MgHf₂O₅ [Cmcm], (0 0 1) slab, 5.2 Å film by HSE06@PBE => calculated band gap 4.84 eV
CuSrH₃ [Pm-3m], substitutional platinum on the copper site, 1 in 8 by DFT-PBEsol => density of states within about 0.4 eV of the Fermi level 0.074 states/eV per atom
fluorite-type PtSn₂, (1 1 1) slab, 11.2 Å film by WC => density of states within about 0.2 eV of the Fermi level 0.427 states/eV per atom
HgZn₅Te₆ [Cm] by PBEsol+D3 => mean electron effective mass 0.07 m_e
antifluorite K2Se [Fm-3m] by DFT (LDA) => shear modulus (Hill average) 9.18 GPa, Young's modulus (Hill average) 23.93 GPa, elastic constant C11 34.22 GPa, elastic constant C12 13.34 GPa, elastic constant C44 8.43 GPa, Poisson's ratio (Hill average) 0.303
K₂TaNbO₆ [Fm-3m] by rSCAN (remark: doubtful: it includes the strain energy of another functional's geometry) => formation energy -2.85 eV/atom
Li₁₆Nb₂N₈O [R-3] by PBE0@PBE => calculated widest gap near the Fermi level 5.204 eV, calculated gap between filled and empty levels 5.204 eV
ε-Ag3Sn [Pmmn], (100) surface, 9.6 Å film by DFT-PBEsol => surface energy 0.74 J/m2